Calculated properties

## CoAuAgIn (I-4m2, tetragonal), pressurized to 3 GPa
GGA-PBEsol results
magnetization M: 0.00 μ_B/atom

## NbCo$_2$Fe (P4/mmm, tetragonal)
GGA-PBEsol results
remark: not the ground state
magnetization M: 1.26 μ_B/atom

## UFe₄Al (F4̄3m)
rMS-RPBEl results
remark: doubtful
magnetization M: 0.97 μ_B/atom

## VMnCoPd (Pmmm)
r²SCAN results
remark: doubtful
magnetization M: 0.70 μ_B/atom